Calculated properties

CH3OH* → CH2OH* + H* on Ru(0001) already carrying 5.9 × 10¹⁴ CO/cm², periodic surface cell of 1.02 square nanometres | rev-vdW-DF2 (remark: this method missed its lab check on clean surfaces' barriers; any barrier to entering the layer is left out) | ETS relative to the gas-phase reactant: -0.27 eV
reaction Co(iPr-amd)2* → Co(CH3CH(CH3)NC(CH2)NCH(CH3)CH3)(iPr-amd)* + H* on Si-terminated CoSi2(111) precovered with 6.1 H per nm², 1.49 nm² cell, iPr-amd: N,N'-diisopropylacetamidinate | rev-vdW-DF2 (remark: this method missed its lab check on clean surfaces' barriers; any barrier to entering the layer is left out) | ETS relative to the gas-phase reactant: -1.15 eV
reaction TiCpCl3* → TiCpCl2* + Cl* on Al-terminated γ-TiAl(110) precovered with 17.5 Al per nm², periodic surface cell of 1.37 square nanometres | rev-vdW-DF2 (remark: this method missed its lab check on clean surfaces' barriers) | ETS relative to the gas-phase reactant: -1.17 eV
reaction MoO2(acac)2* → MoO2(CH3C(O)CHC(CH2)O)(acac)* + H* on Mo(321) precovered with 5.4 CH3 per nm², 1.67 nm² cell, acac: acetylacetonate | optB88-vdW//rev-vdW-DF2 (remark: the same calculation in rev-vdW-DF2 missed its lab check on clean surfaces' barriers; a stray imaginary mode, so a lower structure may lie near; the layer rearranges into a higher form than its reference, and a lower one may exist; the search may have missed a lower arrangement of the layer) | ETS relative to the gas-phase reactant: -4.13 eV
surface reaction Al(N(CH3)2)2(Me-amd)(ads) → Al(N(CH3)2)(Me-amd)(ads) + N(CH3)2(ads) on Al/Ru-terminated RuAl(110), Me-amd: N,N'-dimethylacetamidinate | RPBE//rev-vdW-DF2 | ETS relative to the gas-phase reactant: 0.62 eV
reaction NiCl2* → NiCl* + Cl* on Ni-terminated δ-Ni2Si(100) (axes b < a < c) precovered with 5.7 Cl per nm², periodic surface cell of 1.05 square nanometres | optB88-vdW//rev-vdW-DF2 (remark: the same calculation in rev-vdW-DF2 missed its lab check on clean surfaces' barriers; the saddle has no imaginary mode on a rigid slab) | ETS relative to the gas-phase reactant: -2.50 eV | ETS(covered) − ETS(clean), both relative to the gas phase: 1.04 eV
reaction AlCpI2* → AlCpI* + I* on Al-terminated Ni2Al3(10-11) | r²SCAN+rVV10//rev-vdW-DF2 (remark: the same calculation in rev-vdW-DF2 missed its lab check) | ETS relative to the gas-phase reactant: -2.61 eV
HCHO* → HCO* + H* on acac-precovered Rh(111) (1.9 acac/nm²), 1.57 nm² cell, acac: acetylacetonate | RPBE//rev-vdW-DF2 (remark: any barrier to entering the layer is left out) | ETS relative to the gas-phase reactant: -0.07 eV
TaBr5* → TaBr4* + Br* on H-precovered, Al-terminated Al3Ta(110) (17.2 H/nm²), periodic surface cell of 1.4 square nanometres | r²SCAN+rVV10//rev-vdW-DF2 (remark: the same calculation in rev-vdW-DF2 missed its lab check on clean surfaces' barriers; the saddle has no imaginary mode on a rigid slab; the surface itself rearranges; the layer rearranges into a higher form than its reference, and a lower one may exist; the search may have missed a lower arrangement of the layer; may include a further rebuilding of the surface; any barrier to entering the layer is left out; the saddle is mainly another motion than the bond's breaking) | ETS relative to the gas-phase reactant: -1.33 eV
reaction Ir(cod)(Cp)* → Ir(cod)* + (Cp)* on Ir(211), cod: 1,5-cyclooctadiene | RPBE//rev-vdW-DF2 (remark: the path may rise further; only an estimate, as no saddle converged) | ETS relative to the gas-phase reactant: -0.08 eV
reaction Al(N(CH3)2)3* → Al(N(CH3)2)2* + N(CH3)2* on Al-terminated θ-CuAl2(001) precovered with 2.2 hfac per nm², 1.83 nm² cell, hfac: hexafluoroacetylacetonate | r²SCAN+rVV10//rev-vdW-DF2 (remark: the same calculation in rev-vdW-DF2 missed its lab check on clean surfaces' barriers; the layer has a lower arrangement that the search missed; the surface itself rearranges; the layer rearranges into a higher form than its reference, and a lower one may exist; the search may have missed a lower arrangement of the layer) | ETS relative to the gas-phase reactant: -0.08 eV
reaction Pt(CH3)3(Cp)* → Pt(CH2)(CH3)2(Cp)* + H* on Si-terminated PtSi(011) (axes b < a < c) precovered with 17.7 Pt per nm², periodic surface cell of 1.58 square nanometres | RPBE//rev-vdW-DF2 (remark: the barrier may be far too high, as the path may not begin at the reactant's lowest pose) | ETS relative to the gas-phase reactant: 0.57 eV